Relaxed structures from a DFT study of these cases:
- H2O adsorbed on a full inhibitor layer of ethanol (bound by EtOH → C2H5O* + ½ H2; 4.2 per nm²) on bare Pt(111)
- the reaction C2H5O* + H2O → EtOH + OH* at a full inhibitor layer of ethanol (bound by EtOH → C2H5O* + ½ H2; 4.2 per nm²) on bare Pt(111)

They can include metastable forms and reference structures, such as a clean host or a free molecule. Learned potentials proposed many of the starting structures, and made any amorphous part.

A slab (C14H37O8Pt100), relaxed in r2SCAN+rVV10 with the first 50 atoms held:
159
Lattice="13.878 0 0 -6.939 12.0187 0 0 0 27.5" pbc="T T F"
Pt 0 1.602 6
Pt 2.776 1.602 6
Pt 5.551 1.602 6
Pt 8.327 1.602 6
Pt 11.102 1.602 6
Pt -1.388 4.006 6
Pt 1.388 4.006 6
Pt 4.163 4.006 6
Pt 6.939 4.006 6
Pt 9.715 4.006 6
Pt -2.776 6.41 6
Pt 0 6.41 6
Pt 2.776 6.41 6
Pt 5.551 6.41 6
Pt 8.327 6.41 6
Pt -4.163 8.814 6
Pt -1.388 8.814 6
Pt 1.388 8.814 6
Pt 4.163 8.814 6
Pt 6.939 8.814 6
Pt -5.551 11.217 6
Pt -2.776 11.217 6
Pt 0 11.217 6
Pt 2.776 11.217 6
Pt 5.551 11.217 6
Pt 1.388 0.801 8.266
Pt 4.163 0.801 8.266
Pt 6.939 0.801 8.266
Pt 9.715 0.801 8.266
Pt 12.49 0.801 8.266
Pt 0 3.205 8.266
Pt 2.776 3.205 8.266
Pt 5.551 3.205 8.266
Pt 8.327 3.205 8.266
Pt 11.102 3.205 8.266
Pt -1.388 5.609 8.266
Pt 1.388 5.609 8.266
Pt 4.163 5.609 8.266
Pt 6.939 5.609 8.266
Pt 9.715 5.609 8.266
Pt -2.776 8.012 8.266
Pt 0 8.012 8.266
Pt 2.776 8.012 8.266
Pt 5.551 8.012 8.266
Pt 8.327 8.012 8.266
Pt -4.163 10.416 8.266
Pt -1.388 10.416 8.266
Pt 1.388 10.416 8.266
Pt 4.163 10.416 8.266
Pt 6.939 10.416 8.266
Pt 0.001 0.02 10.538
Pt 5.565 0.021 10.524
Pt 1.375 2.412 10.525
Pt 4.168 2.393 10.525
Pt 9.73 2.416 10.535
Pt 0.008 4.823 10.492
Pt 2.775 4.839 10.52
Pt 5.565 4.794 10.491
Pt 8.338 4.765 10.545
Pt 11.102 4.794 10.514
Pt -4.143 7.214 10.475
Pt -1.359 7.24 10.523
Pt 1.413 7.236 10.533
Pt 4.15 7.224 10.504
Pt 6.954 7.227 10.502
Pt -2.746 9.614 10.516
Pt 0.003 9.625 10.517
Pt 8.307 9.615 10.527
Pt -4.168 12.014 10.493
Pt 1.415 12.014 10.52
Pt 4.171 12.012 10.53
Pt -1.369 2.388 10.56
Pt 6.909 2.399 10.564
Pt 5.569 9.588 10.59
Pt 2.814 9.651 10.569
Pt 8.314 1.623 12.742
Pt 4.139 4.011 12.746
Pt -2.737 6.434 12.741
Pt 5.582 6.392 12.691
Pt 8.374 6.409 12.715
Pt -4.139 8.819 12.747
Pt 2.762 1.614 12.757
Pt 11.143 1.634 12.796
Pt 1.409 4.024 12.787
Pt 6.954 4.012 12.844
Pt -1.338 4.051 12.771
Pt 0.031 6.422 12.781
Pt 1.39 8.857 12.765
Pt -5.524 11.205 12.791
Pt -2.783 11.212 12.75
Pt 0.003 11.227 12.775
Pt 5.604 11.214 12.788
Pt 2.793 6.445 12.943
Pt 4.205 8.822 12.862
Pt 0.025 1.621 13.03
Pt 5.522 1.571 13.026
Pt 9.776 4.044 13.014
Pt -1.375 8.835 12.998
Pt 2.806 11.271 12.99
Pt 6.991 8.773 13.059
C 2.993 6.924 14.94
H 4.022 3.021 15.033
H -0.577 6.987 15.027
O 3.918 7.999 15.046
C 2.78 11.83 14.979
H 8.692 0.152 15.116
H 4.281 0.76 15.109
C 5.144 1.433 15.06
C 0.184 1.507 15.088
C 10.03 4.139 15.084
O 6.834 4.253 15.051
H 6.693 6.462 15.131
H 8.329 7.983 15.092
C 7.296 8.343 15.071
C -1.271 8.791 15.083
H 6.334 11.76 15.11
O 10.523 0.972 15.186
H 1.197 1.108 15.222
H 11.066 3.804 15.191
H 2.018 7.342 15.207
H 4.83 7.646 15.229
H -0.306 9.296 15.236
H 6.047 3.706 15.318
H -3.354 6.225 15.292
H 11.468 0.753 15.403
H 7.641 3.78 15.381
H 0.742 3.534 15.477
H 4.353 5.363 15.547
O 6.443 7.31 15.546
H -2.467 10.541 15.456
O 13.133 0.566 15.614
H 9.559 2.332 15.564
O 4.758 2.696 15.592
H 8.805 5.85 15.557
O -1.24 7.48 15.551
H -3.357 9.015 15.55
H -0.386 11.929 15.56
H -0.983 3.228 15.668
O 9.179 3.223 15.726
C 9.826 5.495 15.705
H 7.803 10.326 15.676
H 7.164 1.554 15.812
C 0.009 2.804 15.827
H 2.637 4.978 15.752
C 3.381 5.772 15.829
C -2.404 9.5 15.775
H 2.436 9.902 15.831
H 4.128 10.356 15.797
C 6.283 0.915 15.891
C 7.127 9.526 15.981
H 6.099 9.89 15.972
C 3.122 10.74 15.952
H 10.006 5.414 16.783
H 5.979 0.873 16.943
H 0.15 2.634 16.901
H 3.433 6.108 16.872
H -2.241 9.463 16.859
H 7.369 9.232 17.009
H 3.04 11.128 16.975

A slab (C14H37O8Pt100), relaxed in r2SCAN+rVV10 with the first 50 atoms held:
159
Lattice="13.878 0 0 -6.939 12.0187 0 0 0 27.5" pbc="T T F"
Pt 0 1.602 6
Pt 2.776 1.602 6
Pt 5.551 1.602 6
Pt 8.327 1.602 6
Pt 11.102 1.602 6
Pt -1.388 4.006 6
Pt 1.388 4.006 6
Pt 4.163 4.006 6
Pt 6.939 4.006 6
Pt 9.715 4.006 6
Pt -2.776 6.41 6
Pt 0 6.41 6
Pt 2.776 6.41 6
Pt 5.551 6.41 6
Pt 8.327 6.41 6
Pt -4.163 8.814 6
Pt -1.388 8.814 6
Pt 1.388 8.814 6
Pt 4.163 8.814 6
Pt 6.939 8.814 6
Pt -5.551 11.217 6
Pt -2.776 11.217 6
Pt 0 11.217 6
Pt 2.776 11.217 6
Pt 5.551 11.217 6
Pt 1.388 0.801 8.266
Pt 4.163 0.801 8.266
Pt 6.939 0.801 8.266
Pt 9.715 0.801 8.266
Pt 12.49 0.801 8.266
Pt 0 3.205 8.266
Pt 2.776 3.205 8.266
Pt 5.551 3.205 8.266
Pt 8.327 3.205 8.266
Pt 11.102 3.205 8.266
Pt -1.388 5.609 8.266
Pt 1.388 5.609 8.266
Pt 4.163 5.609 8.266
Pt 6.939 5.609 8.266
Pt 9.715 5.609 8.266
Pt -2.776 8.012 8.266
Pt 0 8.012 8.266
Pt 2.776 8.012 8.266
Pt 5.551 8.012 8.266
Pt 8.327 8.012 8.266
Pt -4.163 10.416 8.266
Pt -1.388 10.416 8.266
Pt 1.388 10.416 8.266
Pt 4.163 10.416 8.266
Pt 6.939 10.416 8.266
Pt -0.001 0.008 10.529
Pt 5.556 0.022 10.531
Pt -1.361 2.384 10.549
Pt 1.375 2.39 10.536
Pt 4.164 2.4 10.53
Pt 6.917 2.392 10.521
Pt 9.726 2.423 10.521
Pt 0.008 4.807 10.494
Pt 2.777 4.825 10.539
Pt 5.558 4.801 10.495
Pt 8.35 4.788 10.533
Pt 11.11 4.792 10.525
Pt -4.149 7.203 10.494
Pt -1.364 7.231 10.53
Pt 1.419 7.211 10.542
Pt 4.149 7.206 10.528
Pt 6.945 7.216 10.516
Pt -2.746 9.604 10.533
Pt 0 9.611 10.525
Pt 2.785 9.645 10.53
Pt 5.575 9.597 10.524
Pt 8.321 9.6 10.524
Pt -4.158 12.009 10.494
Pt 1.403 12.017 10.522
Pt 4.149 12.01 10.527
Pt 8.311 1.638 12.737
Pt 2.771 1.597 12.773
Pt 11.112 1.618 12.769
Pt -1.358 4.011 12.779
Pt 1.402 3.982 12.778
Pt 4.16 4.003 12.777
Pt 6.943 4.018 12.785
Pt -2.744 6.411 12.766
Pt 0.028 6.391 12.771
Pt 5.565 6.397 12.752
Pt 8.346 6.406 12.757
Pt -4.139 8.794 12.763
Pt 1.412 8.823 12.771
Pt 4.17 8.826 12.762
Pt -5.528 11.191 12.766
Pt -2.777 11.202 12.767
Pt -0.011 11.225 12.761
Pt 5.554 11.193 12.754
Pt -0.011 1.552 13.043
Pt 5.543 1.597 13.014
Pt 9.733 4.025 13.01
Pt 2.809 6.419 13.038
Pt -1.358 8.808 13.022
Pt 6.951 8.795 12.996
Pt 2.76 11.258 13.008
H 6.426 4.773 14.98
H 0.393 7.612 14.978
C 2.543 11.641 15.048
C 0.046 1.241 15.101
C 5.469 1.754 15.1
C 9.903 4.046 15.096
C 2.927 6.579 15.118
C 6.946 8.583 15.086
C -1.058 8.862 15.094
H 1.511 11.989 15.128
H 1.057 0.843 15.241
H 5.027 2.754 15.198
H 10.95 3.747 15.212
H 6.974 7.492 15.191
H -0.41 9.749 15.162
H 6.255 11.428 15.192
H 7.306 2.417 15.322
H -3.522 6.124 15.306
H 2.353 7.489 15.306
H -4.829 8.808 15.322
H 3.616 0.686 15.36
O 10.281 0.705 15.45
H 11.237 0.469 15.498
H 1.283 5.269 15.528
H 8.631 5.747 15.512
O -0.399 7.717 15.533
H 5.092 8.402 15.528
H -5.712 10.317 15.544
O 12.984 0.288 15.557
O 6.738 1.695 15.65
H 9.502 2.22 15.587
H 0.567 3.252 15.589
H 2.861 4.463 15.557
O 4.217 6.864 15.562
O 5.781 9.099 15.613
H 2.123 9.609 15.572
H -2.912 9.844 15.55
H -1.858 11.729 15.598
H -1.164 2.919 15.698
O 9.064 3.1 15.665
C 9.647 5.397 15.707
H 4.756 6.051 15.694
C 8.135 9.239 15.725
C 4.633 0.692 15.757
C 2.329 5.383 15.815
H -2.904 8.094 15.841
H 3.817 10.08 15.817
C -0.17 2.507 15.879
O 6.147 5.025 15.889
C -2.313 9.006 15.9
C 2.785 10.416 15.89
H 6.477 4.33 16.469
H 4.6 0.883 16.836
H 9.787 5.322 16.792
H 8.098 9.067 16.808
H 2.384 5.537 16.9
H 2.569 10.66 16.937
H -0.071 2.296 16.951
H -2.045 9.171 16.951

A slab (C14H35O7Pt100), relaxed in r2SCAN+rVV10 with the first 50 atoms held:
156
Lattice="13.878 0 0 -6.939 12.0187 0 0 0 27.5" pbc="T T F"
Pt 0 1.602 6
Pt 2.776 1.602 6
Pt 5.551 1.602 6
Pt 8.327 1.602 6
Pt 11.102 1.602 6
Pt -1.388 4.006 6
Pt 1.388 4.006 6
Pt 4.163 4.006 6
Pt 6.939 4.006 6
Pt 9.715 4.006 6
Pt -2.776 6.41 6
Pt 0 6.41 6
Pt 2.776 6.41 6
Pt 5.551 6.41 6
Pt 8.327 6.41 6
Pt -4.163 8.814 6
Pt -1.388 8.814 6
Pt 1.388 8.814 6
Pt 4.163 8.814 6
Pt 6.939 8.814 6
Pt -5.551 11.217 6
Pt -2.776 11.217 6
Pt 0 11.217 6
Pt 2.776 11.217 6
Pt 5.551 11.217 6
Pt 1.388 0.801 8.266
Pt 4.163 0.801 8.266
Pt 6.939 0.801 8.266
Pt 9.715 0.801 8.266
Pt 12.49 0.801 8.266
Pt 0 3.205 8.266
Pt 2.776 3.205 8.266
Pt 5.551 3.205 8.266
Pt 8.327 3.205 8.266
Pt 11.102 3.205 8.266
Pt -1.388 5.609 8.266
Pt 1.388 5.609 8.266
Pt 4.163 5.609 8.266
Pt 6.939 5.609 8.266
Pt 9.715 5.609 8.266
Pt -2.776 8.012 8.266
Pt 0 8.012 8.266
Pt 2.776 8.012 8.266
Pt 5.551 8.012 8.266
Pt 8.327 8.012 8.266
Pt -4.163 10.416 8.266
Pt -1.388 10.416 8.266
Pt 1.388 10.416 8.266
Pt 4.163 10.416 8.266
Pt 6.939 10.416 8.266
Pt -0.003 0.021 10.531
Pt 2.773 0.001 10.495
Pt 5.558 0.025 10.533
Pt -1.365 2.389 10.532
Pt 1.38 2.406 10.533
Pt 4.167 2.398 10.529
Pt 6.922 2.382 10.54
Pt 9.719 2.409 10.531
Pt 0.009 4.816 10.49
Pt 2.785 4.835 10.536
Pt 5.568 4.793 10.485
Pt 8.35 4.776 10.534
Pt 11.102 4.788 10.515
Pt -4.156 7.206 10.488
Pt -1.371 7.236 10.525
Pt 1.415 7.219 10.534
Pt 4.161 7.21 10.518
Pt 6.953 7.223 10.516
Pt -2.754 9.617 10.518
Pt -0.01 9.618 10.524
Pt 8.31 9.619 10.518
Pt 1.407 12.008 10.531
Pt 4.155 12.004 10.53
Pt 2.794 9.637 10.551
Pt 5.568 9.594 10.561
Pt -2.757 6.41 12.748
Pt 5.598 6.373 12.731
Pt -4.159 8.812 12.733
Pt 2.764 1.619 12.777
Pt 8.32 1.612 12.778
Pt 11.117 1.615 12.768
Pt -1.356 4.031 12.761
Pt 1.417 4.024 12.779
Pt 4.168 4.015 12.765
Pt 6.957 4 12.79
Pt 0.019 6.412 12.771
Pt 8.356 6.384 12.759
Pt 1.362 8.837 12.766
Pt 4.193 8.827 12.809
Pt -5.534 11.222 12.78
Pt -2.789 11.228 12.763
Pt -0.02 11.238 12.777
Pt 5.572 11.225 12.772
Pt -0.007 1.617 13.011
Pt 5.532 1.607 13.033
Pt 9.752 4.012 13.011
Pt 2.807 6.46 12.981
Pt -1.414 8.819 12.999
Pt 6.977 8.803 13.015
Pt 2.763 11.248 13.016
C 3.019 6.918 14.988
C 7.285 8.531 15.048
C -0.127 1.546 15.1
C 5.347 1.798 15.115
C 9.988 3.947 15.087
H 6.627 6.706 15.053
H -0.11 7.376 15.072
O 3.865 8.059 15.139
H 8.313 8.161 15.087
C -1.426 8.788 15.088
C 2.803 11.423 15.09
H 4.769 2.73 15.176
H 10.933 3.399 15.18
H 3.634 0.518 15.35
H 9.837 0.48 15.26
H 0.539 0.7 15.306
H 8.984 2.316 15.292
H 2.025 7.251 15.295
H 4.807 7.774 15.3
H -0.734 9.615 15.28
H 12.231 0.348 15.359
H 6.992 2.778 15.441
H 1.36 3.056 15.431
H -2.98 5.869 15.381
H -3.232 9.927 15.385
H 0.681 11.384 15.407
O 12.454 1.282 15.522
H -0.307 3.66 15.495
H 4.479 5.402 15.491
H -3.431 8.167 15.516
H 3.888 9.887 15.535
H 9.126 5.862 15.568
O 6.43 7.516 15.565
O -0.923 7.578 15.567
H 1.467 9.793 15.555
H -6.004 10.507 15.559
O 3.975 10.858 15.597
H -1.746 11.733 15.623
O 6.592 1.93 15.696
O 8.944 3.216 15.653
H 2.797 4.928 15.733
C 10.044 5.295 15.747
C -2.767 9.006 15.734
C 4.636 0.642 15.765
C 0.343 2.819 15.751
C 3.499 5.757 15.823
H 6.144 10.212 15.798
C 1.573 10.863 15.76
C 7.136 9.77 15.883
H 4.562 0.836 16.841
H 0.328 2.687 16.84
H 10.159 5.153 16.828
H -2.634 9.062 16.821
H 1.661 11.008 16.843
H 3.565 6.058 16.875
H 7.32 9.521 16.935

A slab (C12H31O7Pt100), relaxed in r2SCAN+rVV10 with the first 50 atoms held:
150
Lattice="13.878 0 0 -6.939 12.0187 0 0 0 27.5" pbc="T T F"
Pt 0 1.602 6
Pt 2.776 1.602 6
Pt 5.551 1.602 6
Pt 8.327 1.602 6
Pt 11.102 1.602 6
Pt -1.388 4.006 6
Pt 1.388 4.006 6
Pt 4.163 4.006 6
Pt 6.939 4.006 6
Pt 9.715 4.006 6
Pt -2.776 6.41 6
Pt 0 6.41 6
Pt 2.776 6.41 6
Pt 5.551 6.41 6
Pt 8.327 6.41 6
Pt -4.163 8.814 6
Pt -1.388 8.814 6
Pt 1.388 8.814 6
Pt 4.163 8.814 6
Pt 6.939 8.814 6
Pt -5.551 11.217 6
Pt -2.776 11.217 6
Pt 0 11.217 6
Pt 2.776 11.217 6
Pt 5.551 11.217 6
Pt 1.388 0.801 8.266
Pt 4.163 0.801 8.266
Pt 6.939 0.801 8.266
Pt 9.715 0.801 8.266
Pt 12.49 0.801 8.266
Pt 0 3.205 8.266
Pt 2.776 3.205 8.266
Pt 5.551 3.205 8.266
Pt 8.327 3.205 8.266
Pt 11.102 3.205 8.266
Pt -1.388 5.609 8.266
Pt 1.388 5.609 8.266
Pt 4.163 5.609 8.266
Pt 6.939 5.609 8.266
Pt 9.715 5.609 8.266
Pt -2.776 8.012 8.266
Pt 0 8.012 8.266
Pt 2.776 8.012 8.266
Pt 5.551 8.012 8.266
Pt 8.327 8.012 8.266
Pt -4.163 10.416 8.266
Pt -1.388 10.416 8.266
Pt 1.388 10.416 8.266
Pt 4.163 10.416 8.266
Pt 6.939 10.416 8.266
Pt -0.005 0.011 10.536
Pt 5.559 0.029 10.531
Pt -1.371 2.382 10.534
Pt 1.372 2.395 10.532
Pt 4.161 2.388 10.53
Pt 9.714 2.38 10.496
Pt -2.76 4.797 10.485
Pt 0.007 4.814 10.501
Pt 2.773 4.822 10.527
Pt 5.555 4.789 10.512
Pt 8.322 4.781 10.495
Pt -4.142 7.211 10.474
Pt -1.364 7.237 10.53
Pt 1.408 7.212 10.547
Pt 4.139 7.209 10.508
Pt 6.942 7.223 10.507
Pt -2.752 9.616 10.519
Pt -0.01 9.616 10.528
Pt 2.781 9.631 10.536
Pt 8.313 9.608 10.524
Pt -4.17 12.009 10.499
Pt 1.398 12.004 10.53
Pt 4.154 11.988 10.536
Pt 6.912 2.408 10.592
Pt 5.577 9.589 10.55
Pt 5.546 6.401 12.708
Pt 8.381 6.392 12.706
Pt -4.157 8.805 12.743
Pt 2.743 1.595 12.781
Pt 8.315 1.591 12.78
Pt 11.108 1.597 12.774
Pt -1.377 4.004 12.777
Pt 1.385 3.996 12.782
Pt 4.129 3.993 12.754
Pt 9.753 3.978 12.763
Pt -2.762 6.388 12.762
Pt 0.002 6.394 12.784
Pt 1.373 8.818 12.785
Pt 4.163 8.819 12.785
Pt -5.551 11.192 12.788
Pt -2.797 11.204 12.766
Pt -0.027 11.223 12.774
Pt 5.561 11.193 12.775
Pt 6.95 4.015 12.869
Pt -0.023 1.585 13.019
Pt 5.503 1.577 13.036
Pt 2.789 6.43 13.009
Pt 6.96 8.748 13.03
Pt -1.406 8.796 12.992
Pt 2.754 11.223 13.011
O 7.072 4.407 14.912
H 8.028 4.502 15.037
C -0.146 1.491 15.112
C 5.346 1.76 15.142
C 2.985 6.663 15.073
H 8.277 7.933 15.078
H 0.378 7.978 15.055
C 7.246 8.298 15.052
C -1.377 8.739 15.077
C 2.797 11.387 15.094
H 4.745 2.679 15.182
H 6.693 6.392 15.202
H 12.317 0.165 15.325
H 9.921 0.434 15.251
H 0.602 0.713 15.308
H -1.014 9.752 15.286
H 3.65 0.455 15.371
H 6.859 2.881 15.441
H 1.177 3.145 15.44
H 4.55 5.199 15.423
H 1.96 6.861 15.391
H 4.698 7.563 15.407
O 3.74 7.81 15.372
H -3.445 9.199 15.426
H 0.672 11.507 15.382
O 12.469 1.105 15.523
H -0.544 3.572 15.503
O 6.387 7.277 15.506
H -3.058 7.459 15.469
O -0.462 7.781 15.506
H 3.735 9.748 15.538
H 2.901 4.574 15.552
H 1.351 9.868 15.587
H 7.774 10.292 15.595
O 3.912 10.707 15.581
H -1.721 11.682 15.625
O 6.592 1.937 15.656
C -2.702 8.459 15.731
C 4.654 0.585 15.779
C 0.192 2.805 15.759
C 3.537 5.435 15.758
C 1.522 10.934 15.757
C 7.071 9.519 15.913
H 6.061 9.923 15.851
H 0.189 2.674 16.848
H 3.559 5.61 16.841
H -2.577 8.508 16.819
H 1.607 11.107 16.837
H 4.586 0.767 16.858
H 7.278 9.255 16.957
